First-principles data

Compound & Symmetry & Case & Method & Remark & Defect formation enthalpy ΔH$_f$ [eV] \\
\hline
Ge$_4$La$_3$Rh$_4$ & Immm & neutral Ge-site vacancy, 4i site at (0, 0, 0.45), Ge-rich conditions & DFT-r2SCAN & - & 2.2 \\
α-tin selenide & - & neutral Se-site vacancy, Se-rich chemical potentials & r2SCAN+rVV10 & - & 2.5 \\
Al$_5$P$_3$Se$_3$ & Pmm2 & neutral Al-site vacancy, 2g (0, 0.34, 0.01), aluminum-rich growth & DFT-r2SCAN & - & 4.1 \\
AgMgO$_4$V & Pnma & neutral O-site vacancy, under oxygen-rich conditions, 8d position at fractional coordinates 0.11, 0.55, 0.68 & DFT-r2SCAN & - & 4.2 \\
V3Fe & Pm-3n & neutral Fe vacancy, Fe-rich & DFT-r2SCAN & - & 3.4 \\
CN$_2$Zr$_3$ & Immm & neutral N-site vacancy, N-rich chemical potentials & DFT-r2SCAN & - & 3.5 \\
B$_2$La$_3$N$_5$ & P2$_1$/c & neutral B-site vacancy, 4e (0.44, 0.14, 0.53), B-rich environment & DFT-r2SCAN & - & 5.2 \\
Mg$_2$O$_3$V & Immm & neutral Mg-site vacancy, Mg-rich chemical potentials & r2SCAN+U & - & 3.0 \\
Al$_9$Ni$_3$Y & R32 & neutral Al-site vacancy, Wyckoff 6c, x = 0, y = 0, z = 0.39, aluminum-rich & DFT-r2SCAN & - & 2.2 \\
CoZr$_2$ & I4/mcm & neutral Zr-site vacancy, Zr-rich chemical potentials & DFT-r2SCAN & ends as Co on Zr's site beside a vacancy of Co & 2.7 \\
monoclinic yttrium oxyhydroxide & - & neutral H-site vacancy, H-rich chemical potentials & DFT-r2SCAN & - & 2.8 \\
AgAl$_2$CuO$_4$ & P$\bar{6}$m2 & neutral Ag-site vacancy, Ag-rich chemical potentials & DFT-r2SCAN & - & 0.1 \\